Computed values

compound	symmetry	case	functional	remark	result
Mo(110), with half a layer of O in threefold hollows (2×1)	-	C atom (in C6H18N3Ti; bonded to 3 H and N; one of 6 alike) of the adsorbed product of the step Ti(NMe2)4 → Ti(NMe2)3* + NMe2*, coverage 0.89 per nm²	RPBE ΔSCF on r2SCAN+rVV10 geometries	not checked against measurements; the product may have lower forms	core-level C 1s binding-energy shift (relative to C bonded to 3 H and N in gaseous Ti(NMe2)4, a mean over 8 such atoms, after adding the adsorbate-free surface's work function) -0.47 eV
NbHCl4 + H2 → NbH2Cl3 + HCl (gas-phase protonolysis)	-	-	transition-state theory with Eckart tunneling on ωB97M-V//ωB97X-D3(BJ)	this method missed its lab check on rates	log10 of the fraction of collisions leading to reaction at 100 °C (high-pressure limit) -20.6; log10 of the fraction of collisions leading to reaction at 200 °C (high-pressure limit) -16.9; log10 of the fraction of collisions leading to reaction at 300 °C (high-pressure limit) -14.5; log10 of the fraction of collisions leading to reaction at 400 °C (high-pressure limit) -12.8
VN(001)/P4mm-PbTiO3(001)/VN(001) capacitor under short-circuit boundary conditions	-	16 cation planes thick, ending in TiO2 below and PbO above, rock-salt VN strained to fit the film, abrupt single-domain model, at the bottom electrode	spin-polarized r2SCAN+rVV10 on geometries relaxed without spin	the same calculation in r2SCAN+rVV10 missed its lab check; the electrode is strained by up to 5.3%; sensitive to spin; carriers spilled into the film in r2SCAN+rVV10, so barriers and fields reflect a pinned band edge, not the interface; electrons in the film probably pin an interface's barrier; sensitive to the k-mesh; includes any change in the interface's bonding	change in electron Schottky barrier height on polarization reversal (P away from minus toward the electrode) 0.31 eV
cubic Mo3Si	Pm-3n	Pd in an interstitial position	RPBE on r2SCAN geometries	not checked against measurements	solution energy of Pd relative to bulk Pd 5.56 eV
gas-phase ion-pair formation e⁻ + CrO2(OH)(OiPr) → CrO2(OiPr)⁺ (rearranged) + OH⁻ + e⁻	-	-	B2GP-PLYP-D3(BJ)//ωB97X-D3(BJ)	not checked against measurements	thermochemical threshold at 0 K 10.03 eV
4H-SiC	-	complex formed by a Si monovacancy and S replacing C, 4H polytype, charge 0, spin 1, on the hexagonal site of C and the hexagonal site of Si, about Cs symmetry, nucleus: S with 3 Si at 2.16 to 2.17 Å, part of the defect, 3.04 Å from the atom with the most spin	PBEsol on HSE06 geometries	-	CQ(³³S) 10.8 MHz; spin density integrated over the atom's Voronoi cell 0.028 electrons
aqueous cleavage of the Si-C bond of Si(OH)2-CH2 in the ring Si(OH)2CH2(SiH2CH2)2 (a cluster model of SiC or SiCO) by HF	-	3 further explicit waters, etchant at 1 mol/L, associative path	ωB97M-V/C-PCM//B3LYP-D4	this method missed its lab check	Gibbs free energy of association of the separated reactants into the reactant complex at 25 °C 21.1 kJ/mol; Gibbs activation energy ΔG‡ of TS1 measured from the separate reactants (2 H transfers with formation of the Si-F bond, 25 °C) 103.5 kJ/mol; ΔG(separated reactants → intermediate adduct) at 25 °C 79.9 kJ/mol; Gibbs free energy change from the separate reactants to transition state 2 (Si–C bond rupture with 2 H transfers) at 25 °C 174.5 kJ/mol; ΔG(separated reactants → product complex) at 25 °C -84.4 kJ/mol
cubic Ir	Fm-3m	Ag impurity on the (111) surface, unreconstructed, with the B step (close-packed, with a triangular microfacet), on the vicinal (332) surface with terraces 12.5 Å wide, one Ag per 8.1 Å of step, with Ag in place of a top-layer Ir atom in the terrace's middle	PBEsol	-	Δz above the unrelaxed top layer of the terrace 0.34 angstrom; d_min(Ag-Ir) 2.77 angstrom
Si	Fd-3m	Co on Si's site at the 90° Shockley partial, Burgers vector 1/6⟨112⟩, line along ⟨110⟩, glide plane (111), core structure: glide set, with the double-period reconstruction, one defect per 15.4 Å of line	r2SCAN	-	nearest-neighbor distance of Co in bulk, q = -1 2.25 angstrom; Lowdin charge of Co, bulk defect in charge state -1 0.56 e; m_Hirshfeld(Co) in the bulk, q = -1 1.36 Bohr magnetons
gas-phase ligand-exchange reaction PtF6 + In(CH3)3 → Pt(CH3)F5 + In(CH3)2F	-	-	transition-state theory with Eckart tunneling on PBE0-D3(BJ)//ωB97X-D3(BJ)	not checked against measurements; in ωB97M-V at 300 °C it's limited by collisions, so only an upper bound; one step's saddle wasn't found in DFT; overstated, as the saddle lies below the reactants; the pair may be trapped as a complex; strong spin-orbit coupling is left out	log10 k_HPL at 100 °C (k in cm³/molecule/s) -9.7; log10 k_HPL at 200 °C (k in cm³/molecule/s) -9.6; log10 k_HPL at 300 °C (k in cm³/molecule/s) -9.6; log10 k_HPL at 400 °C (k in cm³/molecule/s) -9.5
bare GaP(110)	-	etch step *GaCl + Cl2(g) → *GaCl-Cl + Cl (on 1 P), where Cl is shared with Ga (Cl2 splitting its Cl-Cl bond; once the site has reacted with 1 Cl2), 1.25 nm² cell	RPBE//r2SCAN+rVV10	not checked against measurements; a barrierless path may exist; a higher saddle may lie on the way; a lower path may exist; the molecule first splits at other atoms; the saddle covers only a later part of the step; the saddle covers only part of the step	reverse activation energy 0.15 eV
Ru(0001) with 1 ML of H in fcc sites	-	C atom (in a molecule with no bond to the surface; bonded to 2 H, N and C; one of 2 alike) of intact adsorbed SiMe3(NEt2), coverage 0.99 per nm²	r2SCAN ΔSCF on r2SCAN+rVV10 geometries	its lab check passed, but had no case like this; at best metastable, as a reacted form is lower	C 1s binding energy (referenced to the Fermi level, calibrated to one measured line) 284.80 eV
amorphous In-Zn oxide (In:Zn = 2:1)	-	O atom (bonded to 3 In and 1 Zn at 2.04 to 2.24 Å), defect-free, quenched sample 3	r2SCAN with semicore states	such values missed their lab check; a learned potential made the glass	¹⁷O quadrupolar coupling constant C_Q -1.30 MHz
amorphous oxide of In and Ga in the atomic ratio 2:1	-	O atom (bonded to 4 In; 2.93 Å from the defect) at interstitial H (charge -1; as H on metal; nearest metals In at 1.8 Å, In at 1.9 Å, In at 2.9 Å, In at 3.0 Å and Ga at 3.7 Å)	LAK on r2SCAN geometries	such values missed their lab check; a learned potential made the glass; usually not the lowest form at this charge; the sign means little, as η is near 1	¹⁷O quadrupolar coupling constant C_Q -1.51 MHz
second transition state in the aqueous cleavage of the Si-O bond of Si(OH)3-OAl(OH)3⁻ (a cluster model of a silicate of Al) by water (helped by H3PO4)	-	3 further explicit waters, etchant at 1 mol/L, associative path; at this point: H transfer	ωB97M-V/SMD//B3LYP-D4	-	Wiberg bond order between the central Si and the leaving O 0.46
orthorhombic IrSi	Pnma	vacancy-mediated migration of Pt, on Si's site, paired with a vacancy of Si, axes b < a < c	r2SCAN	-	Bader charge of Pt in the lowest-energy configuration -0.39 e; m_Pt, lowest-energy state 0 Bohr magnetons; defect relaxation volume in the ground state 0.8 Å3; d_min(Pt-Si) in the lowest-energy configuration 2.49 angstrom; d_min(Pt-Ir) in the lowest-energy configuration 2.58 angstrom
glassy GaF3	-	reaction Ga(PMe3)* + PMe3(g) → Ga(PMe3)2* at a top Ga atom (originally bonded to 5 F), 1.39 nm² cell	ωB97M-V//r2SCAN+rVV10	not checked against measurements; a state may be metastable; one site of one small amorphous model	reaction energy ΔE for taking up the ligand -1.76 eV
orthorhombic MoN	Pnma	Cd replacing Mo, rich limits set by the pure elements or spontaneous vacancies, ignoring other compounds	PBEsol on r2SCAN geometries	not checked against measurements; the perfect host can distort, which makes this less sure	dissolution energy of Cd from bulk Cd (Mo-rich) 3.39 eV; dissolution energy of Cd from bulk Cd (N-rich) 2.32 eV
cleavage of the Si–C bond in SiF3-CH2Si(OH)3 (model cluster for SiC or SiCO) by aqueous HF2⁻	-	3 further explicit waters, etchant at 1 mol/L, associative path	PBE0-D3(BJ)/SMD//B3LYP-D4	this method missed its lab check	Gibbs energy of activation at 25 °C taken as the largest increase from the reactants or any preceding minimum 107.6 kJ/mol; per-bond log10 TST rate (rate in s⁻¹) for 1 M etchant at T = 25 °C -6.1
tetragonal TiSrO3	I4/mcm	complex formed by F replacing O and Al replacing Ti, charge 0, on the O site with 2 Ti at 1.96 Å and 4 Sr at 2.76 Å, atom: Al with 5 O at 1.85 to 1.91 Å and 1 F at 1.95 Å, part of the defect	r2SCAN ΔSCF	such values missed their lab check, which had only other elements	Al 2p XPS chemical shift vs. Al on the Ti site (q = -1) 0.22 eV; initial-state component of the Al 2p XPS chemical shift, referenced to aluminum substituting for titanium in the -1 charge state 0.16 eV; core-hole screening contribution to the Al 2p binding-energy shift with respect to substitutional Al_Ti with charge -1 0.06 eV
ferroelectric Ta2Bi2SrO9	-	Pt replacing Ta	HSE06	spin-orbit coupling matters here, and is left out; less sure for a partly filled d or f shell; an unsure finite-size correction; the carriers may be the host's own; a charge may not be stable; the host's gap is unsure	(5+/4+) level relative to the valence band maximum 0.41 eV; (5+/4+) level's depth below the conduction band minimum 3.35 eV
m-HfO2	-	complex formed by Ti replacing Hf and Lu replacing Hf, charge +1, spin 1, about C1 symmetry, nucleus: Lu with 7 O at 2.14 to 2.30 Å, part of the defect, 3.88 Å from the atom with the most spin	PBEsol on HSE06 geometries	the isotropic part lacks core polarization	¹⁷⁵Lu isotropic hyperfine parameter a -8.38 MHz; anisotropic ¹⁷⁵Lu hyperfine constant b (A∥ = a + 2b) 0.55 MHz
AlN(10-10), with one F on each top Al and one H on each top N	-	recoil ejection of Al from the surface, kick along the outward normal to the Al atom, which has 4 Al-N bonds to the surface and lies 2.45 Å below the highest atom, 0.93 nm² cell at 0 K, one trajectory after a recoil of 23.61 eV	r2SCAN molecular dynamics	-	kinetic energy of Al along the surface normal at t = 35.61 fs 7.01 eV; kinetic energy of Al along the surface normal at t = 43.07 fs 6.00 eV; kinetic energy of Al along the surface normal at t = 50.5 fs 5.16 eV; kinetic energy of Al along the surface normal at t = 59.88 fs 4.17 eV; kinetic energy of Al along the surface normal at t = 68.67 fs 3.47 eV; kinetic energy of Al along the surface normal at t = 79.17 fs 3.01 eV
a-SiO2 with 4.1 surface OH sites per nm²	-	band of the symmetric Si-C stretch of CH3 bonded to Si (one mode per cell) at the reacting site before the step O-H* + O-SiMe2(NMe2)* → (O)2SiMe2* + HNMe2 (earlier: SiMe2(NMe2)2 binds at O-H and loses NMe2 as HNMe2), 1.5 nm² cell	rev-vdW-DF2	not checked against measurements; one small patch, and a learned potential made the glass; less sure, as it couples to atoms that were held	IR intensity per cell from the dynamic dipole normal to the surface 5.2 km/mol